clean Pt(111), reaction C4H10O3P* + H2O → BuPO3H2 + OH* at a full inhibitor layer of butylphosphonic acid (bound by BuPO3H2 → PC4H10O3* + ½ H2; 4.8 per nm²), surface cell area 1.67 nm² / r²SCAN+rVV10 / transition-state Bader charge of the reacting Pt atom: 0.04 e / transition-state Bader charge of the reacting C atom: -0.20 e / transition-state Bader charge of the reacting O atom: -1.02 e / transition-state Bader charge of the reacting H atom: 0.30 e